DFT results

LaRh2B2C (space group I4/mmm, tetragonal) by phonons alone in r2SCAN, at 300 K => electron mean free path λ at 300 K (r2SCAN) 10.1 nm
PdTe (palladium monotelluride) (space group R3m, rhombohedral) by phonons alone in r2SCAN, at 300 K => electron mean free path λ at 300 K (r2SCAN) 6.6 nm
BaPd2Bi2 (space group P2_1/m, monoclinic) by phonons alone in r2SCAN, at 300 K => electron mean free path λ at 300 K (r2SCAN) 5.7 nm
ThAs (thorium monoarsenide) (space group Fm-3m, cubic) by phonons alone in r2SCAN, at 300 K => electron mean free path λ at 300 K (r2SCAN) 7.3 nm